Simulation summary

Tl2GeSe3 [#2] by DFT-HSE06 → calculated VBM–CBM gap 1.47 eV [experiment: band gap 1.7 eV (triclinic)]
Pb4Cd2Te5Se [C2/m], -1% biaxial strain in the (001) plane by DFT-r2SCAN → lattice parameter a 7.755 angstrom, cell length b 13.20 angstrom, c 7.892 angstrom, D_calc 7.774 g/cm^3, average nearest-neighbor distance 3.029 angstrom, shortest Pb–neighbor distance in the first coordination shell 3.028 angstrom